Formula & Case & Functional & Effective coordination number of Mg & Mean bond length of Mg [Å] & Effective coordination number of Hf & Mean bond length of Hf [Å] & Effective coordination number of O & Mean bond length of O [Å] \\
\hline
HfO$_{2}$ + 3.12 at.% Mg (cation basis), orthorhombic Pbca, antipolar, with 1.56% of O sites empty to balance the dopant charge & on a (001) polar-phase template at +2% epitaxial strain, in its own energetically favored orientation, one Hf$_{31}$MgO$_{63}$ quasirandom configuration & r2SCAN+rVV10 & 5.8 & 2.149 & 6.7 & 2.142 & 3.4 & 2.141 \\